DFT results

When CsAuSb in Cmce is calculated with r²SCAN, the magnetization M is 0.0 μB per atom.
When TlCl (thallium chloride) in No. 194 is calculated with r2SCAN+rVV10, the density ρ is 5.02 g/cc and the atomisation energy per atom is 2.91 eV/atom. As measured, TlCl (Pm-3m) has a density of 7.018 g/cm³ (298 K) and a cohesive energy of 121.7 kcal/mol.
We ran r²SCAN on NaNbO3 in Pm-3m and found that its magnetization M is 0.0 μB per atom.
We ran PBEsol+DMFT at 600 K on MnO(OH) in Pnma (double counting: following, kelvin: 600) and found that its magnetic-ion share of the DMFT DOS at the gap edge where that share is smaller (0 if gapless or if a wide band sets the gap) is 65 %.